H-covered Ge(110), reaction Cl(g) + H* → HCl(g) (abstraction by a radical) at a surface Ge atom, 1.36 nm² surface cell | rev-vdW-DF2//r²SCAN+rVV10 (remark: r2SCAN+rVV10 missed its lab check on barriers; no saddle was found) | energetic span δE, max(E_j − E_i) with state j after state i, desorption included 0.22 eV
hydroxylated β-Ga2O3(010) surface (5.8 terminal OH nm⁻², 5.8 bridging OH nm⁻²), reaction O-H* + O-Sn(NMe2)3* → (O)2Sn(NMe2)2* + HNMe2 (later ligand exchange; following O-H* + Sn(NMe2)4 → O-Sn(NMe2)3* + HNMe2; the grafted Sn is bonded to one O and one OH of the surface), 1.37 nm² surface cell | HSE06-D3(BJ)//r²SCAN+rVV10 (remark: r2SCAN+rVV10 missed its lab check on barriers; a higher saddle may lie on the way; the path ends above the lowest product, and the step's own rise may be far lower) | energetic span δE, max(E_j − E_i) with state j after state i, desorption included 1.52 eV
Si0.5Ge0.5(100)-(2×1), with one H on each dimer atom, etch step (*Si)GeH3 + H(g) → *Si• + GeH4(g) (H• breaking the last Ge-Si back bond, from the Ge side; once the site has reacted with 2 H2), at a site with one Ge that starts bonded to H at 1.53, H at 1.53, H at 1.54 and Si at 2.40 Å, whose 2.40 Å bond breaks, 1.22 nm² cell | HSE06-D3(BJ)//r²SCAN+rVV10 (remark: this method missed its lab check on barriers; no saddle was found; one random arrangement of the alloy; semilocal DFT tends to lower or remove radicals' barriers) | maximum energy increase from any state to any later state along the reaction path, counting desorption 0.37 eV
O out-diffusion at the Mo/Si-terminated (110) face of tetragonal MoSi2, most weakly bound atom of a 5.6 atoms/nm² O adlayer (3 per cell), the rest remaining adsorbed, from its most stable site at a depth of 2.15–4.3 Å to its most stable subsurface site within 2.15 Å of the surface | RPBE on rescaled rev-vdW-DF2 geometries (remark: not checked against measurements) | overall activation barrier E_a (not ZPE-corrected) 0.79 eV